Calculated properties

RPBE predicts that Ni20Sn3B6 (311) (space group Fm-3m, No. 225) (NM calculation) has a specific surface energy of 1.6 J/m².
r2SCAN meta-GGA predicts that Zr4Cu3 (105) (space group I4/mmm, No. 139) has a specific surface energy of 1.8 J/m².
r2SCAN meta-GGA predicts that Fe4GeAs3 (011) (space group Pm, No. 6) has a specific surface energy of 1.0 J/m².
r2SCAN meta-GGA gives HfZr3O (10-11) (space group R-3, No. 148) a specific surface energy of 2.0 J/m².
r2SCAN meta-GGA predicts that HfNi12Ga3 (114) (space group P4/mmm, No. 123) has a specific surface energy of 2.0 J/m².
r2SCAN meta-GGA predicts that the (11-1) surface of alpha-Zn2V2O7 (space group C2/c) has a specific surface energy of 0.6 J/m².
r2SCAN meta-GGA predicts that ordered Hg0.25Zn0.75Te (120) (space group Pmn21, No. 31) has a specific surface energy of 0.2 J/m².
r2SCAN meta-GGA predicts that Mg2HgSe3 (13-3) (space group Cc, No. 9) has a specific surface energy of 0.4 J/m².
r²SCAN+D4 predicts that ordered Ta0.5Nb0.5S2 (001) (space group Pm, No. 6) has a specific surface energy of 0.1 J/m².
r2SCAN meta-GGA gives Ti5Al2Sn (100) (space group I4/mmm, No. 139) a specific surface energy of 1.7 J/m².
r2SCAN meta-GGA gives GaAl31Sb16P16 (210) (space group C2, No. 5) a specific surface energy of 0.8 J/m².
r²SCAN+rVV10 gives ZrTa2C2 (0001) (space group R-3m, No. 166) a specific surface energy of 3.3 J/m².
r2SCAN meta-GGA predicts that Cu3Ga (102) (space group Pmmn, No. 59) has a specific surface energy of 1.4 J/m².
r²SCAN+rVV10 gives the (10-11) surface of BaAg3Zn2 (space group P6/mmm) a specific surface energy of 0.9 J/m².
r²SCAN+rVV10 gives the (110) surface of Ag3InGa2Se6 (space group I-4) a specific surface energy of 0.5 J/m².
r2SCAN meta-GGA gives Sc4CoRu3 (100) (space group I4/mmm, No. 139) a specific surface energy of 1.9 J/m².
r²SCAN+rVV10 gives the (102) surface of In2GeTe (space group I-42d) a specific surface energy of 0.6 J/m².
r²SCAN+rVV10 predicts that ordered Mg0.5Cd0.5Se (103) (space group I-42d, No. 122) has a specific surface energy of 0.7 J/m².
r2SCAN meta-GGA predicts that the (11-23) surface of TlCu3Se3 (space group R-3) has a specific surface energy of 0.3 J/m².
r2SCAN meta-GGA predicts that SrLaNiRuO6 (010) (space group Pc, No. 7) has a specific surface energy of 1.3 J/m².
r²SCAN+rVV10 gives ordered Cs0.75Na0.25Te (011) (space group Immm, No. 71) (remark: may be polar) a specific surface energy of 0.3 J/m².
r²SCAN+rVV10 gives ordered GaSb0.125As0.875 (100) (space group F-43m, No. 216) a specific surface energy of 1.0 J/m².
DFT (PBEsol) gives the (011) surface of Hf3SnC (space group Cmcm) a specific surface energy of 1.9 J/m².
r2SCAN meta-GGA gives Sc3Cu4Ge4 (015) (space group Immm, No. 71) a specific surface energy of 1.5 J/m².